Calculated properties

Crystal, Symmetry, Theory, ⟨d_NN⟩ for Co [Å]
Mn2Co2Ni2Au2N, Fmmm, DFT-PBEsol, 1.886